- Zr3ZnGa3 (C2/m, no. 12), (113) face: r²SCAN work function 4.36 eV
- La2MgMoO6 (P-1, no. 2), interstitial He: r²SCAN change of the cell's net moment with one He atom added 0.00 μB
- spinel nickel germanate, (100) face: band alignment (HSE06, as a correction to r²SCAN+U) (remark: about 0.9 eV less on a face of like energy) barrier for holes from GaAs by HSE06 2.96 eV
- FeIr4 (I4/m, no. 87): r²SCAN formation energy -0.08 eV per atom
- NdB (Cmcm, no. 63): vdW-DF3-opt2 volume 20.1 Å³ per atom
- Pd5SiSb (P4/mmm, no. 123): r²SCAN volume 15.8 Å³ per atom
- ordered Mg0.25Cd0.75S (P-43m, no. 215): DD-RSH-CAM with spin-orbit coupling theoretical excess of the least direct gap over the band gap by DD-RSH-CAM 0.00 eV
- Ag3Al (P4/nmm, no. 129): r²SCAN density 8.61 g/cm³, energy above competing phases 66 meV/atom, cohesive energy 3.05 eV/atom, states at Fermi level 0.29 per eV per atom [experimental value: Ag3Al (Mn type (cP20), P4332): density = 8.7 g/cm³]